First-principles data

- HfO₂ on Si(110) with a SiO₂ interlayer, interface 3, the second interface of SiO2 with HfO2: HISS (remark: one small model of the interface; the same calculation in HSE06 missed its lab check) valence band offset (VBM of amorphous SiO2 less that of amorphous HfO2) -0.76 eV, conduction band offset (CBM of amorphous HfO2 less that of amorphous SiO2) -1.43 eV
- a stack of SiO2 on relaxed Si0.5Ge0.5(001), interface 1: TASK (remark: one small model of the interface; the alloy is an ordered stand-in; the same calculation in HSE06 missed its lab check) valence band offset (VBM of Si0.5Ge0.5 less that of amorphous SiO2) 4.03 eV, conduction band offset (CBM of amorphous SiO2 less that of Si0.5Ge0.5) 3.57 eV
- monolayer H-WTe2 on a polar monolayer of α-In2Se3, 2×2 on √3×√3 cells, rotated by 30°, the polar layer strained to fit, the polar layer's dipole towards H-WTe2, which lies on its fourfold side: optB86b-vdW (remark: not checked against measurements) valence band offset (H-WTe2's edge minus the polar layer's) 0.337 eV, valence band edge of H-WTe2 relative to the vacuum below the polar layer -6.139 eV, conduction band offset (H-WTe2's edge minus the polar layer's) 0.555 eV, conduction band edge of H-WTe2 relative to the vacuum below the polar layer -4.995 eV
- stack of HfO2 on In-terminated InP(001), interface 1, the upper cation-terminated (001) face of InP against HfO2: HISS (remark: one small model of the interface; the same calculation in HSE06 missed its lab check) valence band offset (VBM of InP less that of amorphous HfO2) 2.18 eV, conduction band offset (CBM of amorphous HfO2 less that of InP) 2.48 eV
- van der Waals heterostructure of monolayer BN on polar monolayer Al₂Se₃ (α-In₂Se₃ structure), √7×√7 on √3×√3 cells, rotated by 11°, the polar layer strained to fit, the polar layer's dipole towards BN, which lies on its fourfold side: rev-vdW-DF2 with spin-orbit coupling (remark: not checked against measurements) valence band offset (BN's edge minus the polar layer's) -1.107 eV, valence band edge of BN relative to the vacuum below the polar layer -7.839 eV
- stack of Al2O3 on In-terminated InP(001), interface 1, the upper cation-terminated (001) face of InP against Al2O3: HSE (remark: one small model of the interface; this method missed its lab check) valence band offset (VBM of InP less that of amorphous Al2O3) 1.71 eV, conduction band offset (CBM of amorphous Al2O3 less that of InP) 2.40 eV
- stack of monoclinic HfO2(001) on amorphous SiO2, interface (2): HSE (remark: one small model of the interface; this method missed its lab check) valence band offset (VBM of monoclinic HfO2 less that of amorphous SiO2) 0.61 eV, conduction band offset (CBM of amorphous SiO2 less that of monoclinic HfO2) 1.18 eV
- a-HfO₂/a-In₂O₃ stack, interface (2): HSE (remark: one small model of the interface; this method missed its lab check) valence band offset (VBM of amorphous In2O3 less that of amorphous HfO2) 0.00 eV, conduction band offset (CBM of amorphous HfO2 less that of amorphous In2O3) 3.52 eV
- stack of pseudomorphic Ge on Si(001), interface (1): HSE (remark: this method missed its lab check) valence band offset (VBM of Ge less that of Si) 0.96 eV
- stack of Al2O3 on As-terminated In0.5Ga0.5As(001), interface 1, the upper As-terminated (001) face of In0.5Ga0.5As against Al2O3: HSE (remark: one small model of the interface; the alloy is an ordered stand-in; this method missed its lab check) valence band offset (VBM of In0.5Ga0.5As less that of amorphous Al2O3) 4.07 eV, conduction band offset (CBM of amorphous Al2O3 less that of In0.5Ga0.5As) 0.85 eV
- a stack of orthorhombic Hf0.5Zr0.5O2(100) on amorphous SiO2, interface 2: r²SCAN (remark: one small model of the interface; the same calculation in HSE06 missed its lab check) valence band offset (VBM of orthorhombic Hf0.5Zr0.5O2 less that of amorphous SiO2) 0.35 eV, conduction band offset (CBM of amorphous SiO2 less that of orthorhombic Hf0.5Zr0.5O2) 1.56 eV
- monolayer ZrS2 on a polar monolayer of α-In2Se3-type Ga2Se3, 1×1 on 1×1 cells, the polar layer strained to fit, the polar layer's dipole towards ZrS2, which lies on its fourfold side: rev-vdW-DF2 (remark: not checked against measurements; rough, as the gap is nearly or fully closed) valence band offset (ZrS2's edge minus the polar layer's) -1.141 eV, valence band edge of ZrS2 relative to the vacuum below the polar layer -6.967 eV, conduction band offset (ZrS2's edge minus the polar layer's) -0.966 eV, conduction band edge of ZrS2 relative to the vacuum below the polar layer -5.884 eV
- single-layer PtSe₂ stacked on polar single-layer CuInP₂Se₆, cells: √3×√3 on 1×1, rotation: 30°, strained to fit: polar layer, its dipole: toward PtSe₂, its contact side: with Cu: rev-vdW-DF2 (remark: not checked against measurements) valence band offset (PtSe2's edge minus the polar layer's) 0.008 eV, valence band edge of PtSe2 relative to the vacuum below the polar layer -5.874 eV, conduction band offset (PtSe2's edge minus the polar layer's) 0.196 eV, conduction band edge of PtSe2 relative to the vacuum below the polar layer -4.624 eV
- a stack of pseudomorphic Al0.25Ga0.75N on GaN(0001), interface 1, the Ga face, (0001), of GaN against Al0.25Ga0.75N: TASK (remark: the alloy is an ordered stand-in; the same calculation in HSE06 missed its lab check) valence band offset (VBM of GaN less that of Al0.25Ga0.75N) 0.22 eV
- stack of SiO2 on the polar faces of 4H-SiC (model 4), interface 2, the C face, (000-1), of 4H-SiC against SiO2: HISS (remark: one small model of the interface; the same calculation in HSE06 missed its lab check) valence band offset (VBM of 4H-SiC less that of amorphous SiO2) 2.85 eV, conduction band offset (CBM of amorphous SiO2 less that of 4H-SiC) 2.01 eV
- Hf₀.₅Zr₀.₅O₂ on Si(001) with a SiO₂ interlayer, interface 2, the first interface of SiO2 with Hf0.5Zr0.5O2: r²SCAN (remark: one small model of the interface; the same calculation in HSE06 missed its lab check) valence band offset (VBM of amorphous SiO2 less that of amorphous Hf0.5Zr0.5O2) -0.25 eV, conduction band offset (CBM of amorphous Hf0.5Zr0.5O2 less that of amorphous SiO2) -1.89 eV
- a stack of SiO2 on GaN(1-100), interface 2: HSE (remark: one small model of the interface; this method missed its lab check) valence band offset (VBM of GaN less that of amorphous SiO2) 1.27 eV, conduction band offset (CBM of amorphous SiO2 less that of GaN) 2.99 eV
- van der Waals heterostructure of monolayer MoSe₂ on polar monolayer Ga₂Se₃ (α-In₂Se₃ structure), 2×2 top layer, 30° interlayer rotation, √3×√3 polar bottom layer strained to fit, its intrinsic dipole pointing away from MoSe₂ above its sixfold side: optB86b-vdW (remark: not checked against measurements) valence band offset (MoSe2's edge minus the polar layer's) 0.609 eV, valence band edge of MoSe2 relative to the vacuum below the polar layer -4.443 eV, conduction band offset (MoSe2's edge minus the polar layer's) 1.071 eV, conduction band edge of MoSe2 relative to the vacuum below the polar layer -2.903 eV
- a-La₂O₃/a-HfO₂ stack, interface (2): HISS (remark: one small model of the interface; the same calculation in HSE06 missed its lab check) valence band offset (VBM of amorphous La2O3 less that of amorphous HfO2) 0.89 eV, conduction band offset (CBM of amorphous HfO2 less that of amorphous La2O3) 0.11 eV
- a stack of Si2N2O on Si(001), interface 2: r²SCAN (remark: one small model of the interface; the same calculation in HSE06 missed its lab check) valence band offset (VBM of Si less that of amorphous Si2N2O) 1.42 eV, conduction band offset (CBM of amorphous Si2N2O less that of Si) 1.89 eV
- a stack of amorphous Al2O3 on monolayer MoS2, interface 1: r²SCAN+rVV10 (remark: one small model of the interface; the same calculation in HSE06 missed its lab check) valence band offset (VBM of monolayer MoS2 less that of amorphous Al2O3) 0.01 eV, conduction band offset (CBM of amorphous Al2O3 less that of monolayer MoS2) 2.55 eV
- a stack of amorphous SiO2 on rutile SnO2(101), interface 1: r²SCAN (remark: one small model of the interface; the same calculation in HSE06 missed its lab check) valence band offset (VBM of rutile SnO2 less that of amorphous SiO2) -0.10 eV, conduction band offset (CBM of amorphous SiO2 less that of rutile SnO2) 4.68 eV
- stack of amorphous SiO2 on β-Ga2O3(010), interface (1): HSE (remark: one small model of the interface; this method missed its lab check) valence band offset (VBM of β-Ga2O3 less that of amorphous SiO2) 0.54 eV, conduction band offset (CBM of amorphous SiO2 less that of β-Ga2O3) 2.73 eV
- GaN(0001)/Al₀.₅Ga₀.₅N heterostructure with Al₀.₅Ga₀.₅N pseudomorphic to GaN, interface 2: Al₀.₅Ga₀.₅N/GaN(000-1), N-face GaN: HISS (remark: the alloy is an ordered stand-in; the same calculation in HSE06 missed its lab check) valence band offset (VBM of GaN less that of Al0.5Ga0.5N) 0.39 eV